DFT results

Crystal  Space group  System  Theory  Remark  Result
(010) MnFe4Si3 surface  Amm2  terminated by 2 Si over 2 Fe  r²SCAN  -  surface energy σ 2.07 J/m²
orthorhombic ZnSiN2  Pna21  Al incorporated on the Si sublattice (AlSi)  r2SCAN with HSE06 band edges  further charges may be stable  acceptor ionization energy (-/0) 0.68 eV; (-/0) charge transition level below the CBM 4.17 eV
(100) C22H34Co2N2O20 surface  P-1  terminated by O (out of CO) over half a plane of H, O, CO, half a plane of H, H, C (out of CO) and C, from the bulk band edges  HSE  -  electron affinity (EA) 3.51 eV
orthorhombic Zr2WO4(PO4)2  -  Zr self-interstitial (Zr_i)  r2SCAN with HSE06 band edges  further charges may be stable  ZPL energy for hole capture by the +3 charge state 3.23 eV; relaxation energy for hole capture in charge state +3 1.10 eV; avg. phonon energy (h⁺ capture at q = +3) 74 meV; lower bound on the Huang–Rhys factor S for hole capture in charge state +3 15.0; ΔE_b (classical, nonradiative hole capture, q = +3) 1.02 eV; emission maximum assuming radiative hole capture by a center of charge +3 2.13 eV